DFT results

| Formula | Symmetry | Case | Functional | Remark | EA [eV] | experiment |
|---|---|---|---|---|---|---|
| orthorhombic InS | Pnnm | (001) surface, 5.9 Å film | DFT (LDA) | - | 4.88 | - |
| Sb2SSeTe | R3m | free-standing 2D crystal, 1-layer slab | r2SCAN+D4 | doubtful | 4.82 | - |
| wurtzite ZnO | P63mc | (10-10) surface, 8.5 Å film | DFT-PBE | - | 4.77 | electron affinity 4.6 eV (single crystal, (10-10) face, sputtered and annealed, extrapolated to time zero after annealing, ARUPS) |
| ilmenite-type MnNiO3(0001) surface | - | film 13.7 angstroms in thickness | DFT-PBE | not the ground state; doubtful | 4.62 | - |
| ZnSiP2 | R3m | (11-20) surface, 7.6 Å film | DFT-PBEsol | - | 4.82 | - |
| corundum-type indium oxide(0001) surface | R-3c | film 9.7 angstroms in thickness | MS2 | - | 4.92 | In2O3 (Ia-3): electron affinity 4.45 eV |
| Ge2Sn(11-20) surface | P-3m1 | hydrogen-terminated film, 8.4 Å thick | DFT-r2SCAN | - | 3.58 | - |
| Sr2HfSnO6(100) surface | I4/m | film 11.5 angstroms in thickness | DFT-PBE | - | 3.33 | - |